compound & space group & case & functional & result & measured \\
\hline
TiSn$_2$ & I4/mmm & - & r2SCAN & ρ$_{calc}$ 6.92 g/cm3; cohesive energy 3.72 eV/atom; DOS(E$_F$) 0.675 per eV per atom & - \\
PtGe$_3$ & P2$_1$/m & spin-restricted & r2SCAN & ρ$_{calc}$ 9.17 g/cm3; cohesive energy 4.44 eV/atom; DOS(E$_F$) 0.234 per eV per atom & - \\
Mg$_9$V$_{16}$O$_{25}$ & C2/m & - & r²SCAN+U & ρ$_{calc}$ 4.86 g/cm3; energy above the convex hull of competing phases 11 meV/atom & - \\
V$_2$Fe$_4$BeSi & P4/mmm & - & PBEsol & ρ$_{calc}$ 7.29 g/cm3; energy above the convex hull of competing phases -76 meV/atom; DOS(E$_F$) 0.08 per eV per atom & - \\
LiMgCr$_6$GaC$_3$ & Ama2 & - & r2SCAN & ρ$_{calc}$ 5.09 g/cm3; energy above the convex hull of competing phases 115 meV/atom; cohesive energy 4.11 eV/atom; DOS(E$_F$) 0.44 per eV per atom & - \\
CaTi$_2$O$_4$ & Cmcm & - & r²SCAN+U & ρ$_{calc}$ 4.28 g/cm3; energy above the convex hull of competing phases -65 meV/atom & - \\
Cu$_{15}$O$_{12}$(AsO$_4$)$_2$ & P$\bar{1}$ & - & r2SCAN & ρ$_{calc}$ 5.95 g/cm3; cohesive energy 4.12 eV/atom & - \\
Fe$_2$GaIrO$_6$ & R3 & - & r²SCAN+U & ρ$_{calc}$ 7.61 g/cm3 & - \\
Ge$_2$WO$_5$ & Cc & - & r2SCAN & ρ$_{calc}$ 5.97 g/cm3; energy above the convex hull of competing phases 90 meV/atom; cohesive energy 5.50 eV/atom & - \\
CsCe(BO$_3$)(CO$_3$) & P$\bar{1}$ & - & r²SCAN+rVV10 & ρ$_{calc}$ 4.52 g/cm3; energy above the convex hull of competing phases 29 meV/atom; cohesive energy 6.19 eV/atom & - \\
MgRh$_3$Sb$_4$ & P6$_3$/mmc & spin-restricted & r²SCAN+rVV10 & ρ$_{calc}$ 8.30 g/cm3; cohesive energy 4.23 eV/atom; DOS(E$_F$) 0.484 per eV per atom & - \\
Bi$_2$O$_3$(SeO$_4$) & P2$_1$ & - & r2SCAN & ρ$_{calc}$ 6.94 g/cm3; energy above the convex hull of competing phases 201 meV/atom; cohesive energy 3.49 eV/atom & - \\
Sc$_3$Cu$_5$ & C2/c & spin-restricted & r2SCAN & ρ$_{calc}$ 6.06 g/cm3; cohesive energy 4.18 eV/atom; DOS(E$_F$) 0.593 per eV per atom & - \\
MnSc2HfSe6 & P63/mcm & - & r²SCAN+rVV10 & ρ$_{calc}$ 5.58 g/cm3; energy above the convex hull of competing phases 164 meV/atom; cohesive energy 4.95 eV/atom; DOS(E$_F$) 0.19 per eV per atom & - \\
CeScCdH$_7$ & Pm & - & r²SCAN+rVV10 & ρ$_{calc}$ 4.96 g/cm3; energy above the convex hull of competing phases 138 meV/atom; cohesive energy 3.00 eV/atom; DOS(E$_F$) 0.11 per eV per atom & - \\
SrInRhO$_4$ & P2/c & - & r2SCAN & ρ$_{calc}$ 5.99 g/cm3; cohesive energy 4.88 eV/atom & - \\
YCuAlP & R3m & - & r²SCAN+rVV10 & ρ$_{calc}$ 4.32 g/cm3; energy above the convex hull of competing phases 412 meV/atom; cohesive energy 4.59 eV/atom; DOS(E$_F$) 0.56 per eV per atom & - \\
Cu3FeGaRh3O9 & P3m1 & - & r²SCAN+U & ρ$_{calc}$ 6.58 g/cm3; energy above the convex hull of competing phases 21 meV/atom & - \\
ScGe3As5 & P3m1 & - & r²SCAN+rVV10 & ρ$_{calc}$ 5.14 g/cm3; energy above the convex hull of competing phases 41 meV/atom; cohesive energy 3.88 eV/atom; DOS(E$_F$) 0.08 per eV per atom & - \\
NdCo2In & Pmma & - & r2SCAN & ρ$_{calc}$ 8.09 g/cm3; energy above the convex hull of competing phases 69 meV/atom; DOS(E$_F$) 0.58 per eV per atom & - \\
BaGa$_2$GeTe$_5$ & Pc & - & r2SCAN & ρ$_{calc}$ 5.27 g/cm3; energy above the convex hull of competing phases 44 meV/atom; cohesive energy 3.26 eV/atom & - \\
Zr$_2$AgB$_3$ & R$\bar{3}$m & - & r2SCAN & ρ$_{calc}$ 7.02 g/cm3; energy above the convex hull of competing phases 45 meV/atom; cohesive energy 6.24 eV/atom; DOS(E$_F$) 0.31 per eV per atom & - \\
MnGeSi$_2$N$_5$ & Cm & - & r2SCAN & ρ$_{calc}$ 4.02 g/cm3; energy above the convex hull of competing phases 217 meV/atom; cohesive energy 5.12 eV/atom & - \\
Fe$_2$Co$_5$Ga & P4/mmm & - & r2SCAN & ρ$_{calc}$ 8.63 g/cm3; energy above the convex hull of competing phases 17 meV/atom; cohesive energy 4.65 eV/atom; DOS(E$_F$) 0.53 per eV per atom & - \\
Mo$_2$CoNi$_3$Si$_3$ & Pnma & - & r2SCAN & ρ$_{calc}$ 7.73 g/cm3; cohesive energy 5.31 eV/atom; DOS(E$_F$) 0.521 per eV per atom & - \\
La$_2$Fe$_3$Sn$_5$ & P4/mnc & - & r2SCAN & ρ$_{calc}$ 7.55 g/cm3; energy above the convex hull of competing phases 176 meV/atom; cohesive energy 4.09 eV/atom; DOS(E$_F$) 0.55 per eV per atom & - \\
SrPtSe2 & P21/c & - & r2SCAN & ρ$_{calc}$ 7.03 g/cm3; energy above the convex hull of competing phases 49 meV/atom; cohesive energy 4.47 eV/atom & - \\
In2MoO3 & P-1 & - & r2SCAN & ρ$_{calc}$ 6.34 g/cm3; energy above the convex hull of competing phases 66 meV/atom; cohesive energy 4.67 eV/atom; DOS(E$_F$) 0.26 per eV per atom & - \\
SrMnO$_2$(SO$_4$) & Pnma & - & r²SCAN+U & ρ$_{calc}$ 3.60 g/cm3; energy above the convex hull of competing phases 150 meV/atom & - \\
WP & I4$_1$md & - & r2SCAN & ρ$_{calc}$ 12.32 g/cm3; energy above the convex hull of competing phases 45 meV/atom; cohesive energy 6.06 eV/atom; DOS(E$_F$) 0.53 per eV per atom & WP (MnP-type, Pnma): density = 12.3 g/cm³ \\
Cd$_3$Ti$_5$N$_4$ & P6$_3$/mmc & - & r2SCAN & ρ$_{calc}$ 6.82 g/cm3; energy above the convex hull of competing phases 20 meV/atom; cohesive energy 5.16 eV/atom; DOS(E$_F$) 0.51 per eV per atom & - \\
GaMo$_3$O$_6$ & R$\bar{3}$ & spin-restricted & r2SCAN & ρ$_{calc}$ 6.13 g/cm3; cohesive energy 5.55 eV/atom & - \\